compound & system & functional & remark & thermodynamic threshold energy at 0 K [eV] \\
\hline
the gas-phase dissociative ionization e⁻ + W(PF3) → W + PF3⁺ + 2 e⁻ & - & PBE0-D3(BJ)//ωB97X-D3(BJ) & not checked against measurements; includes a large, rough spin-orbit shift; a ground state's spin is unsure & 12.19 \\
gas-phase ion-pair formation e⁻ + CpH → C5H5⁺ (SMILES [C]1=CCC=C1) + H⁻ + e⁻ & parent molecule: cyclopentadiene & B2GP-PLYP-D3(BJ)//ωB97X-D3(BJ) & not checked against measurements & 12.47 \\
gas-phase dissociative ionization e⁻ + C6H5F → C6H4F⁺ (SMILES Fc1[c]cccc1) + H + 2 e⁻ & parent molecule: fluorobenzene & CCSD(T)//ωB97X-D3(BJ) & - & 13.92 \\
gas-phase DEA channel BCl2(NH2) + e⁻ → BCl2⁻ + NH2 & - & ωB97M-V//ωB97X-D3(BJ) & not checked against measurements & 4.44 \\